First-principles data

Task: estimate the LAK result for rhombohedral Al5PAs3Sb [R3m, no. 160].
Answer: hole mass (harmonic mean over directions) 0.297 m_e

Task: estimate the DFT (PBEsol) result for tetragonal gold dioxide (AuO2) [I41/amd, no. 141].
Answer: density of states within about 0.2 eV of the Fermi level 0.388 states/eV per atom

Task: estimate the DFT (r2SCAN) result for the (100) facet of tetragonal copper cadmium titanium sulfide (Cu2CdTiS4) [I-42m, no. 121] (13.6 Å slab).
Answer: electron affinity 5.71 eV

Q: What does TPSS give for the (001) facet of rutile (titania) (7.4 Å slab)?
A: The electron affinity is 4.04 eV.
As measured, TiO2 (rutile, P42/mnm) has an electron affinity of 4 eV (single crystal, derived from Au barrier height, assuming effective mass 9 m0, Au Schottky barrier).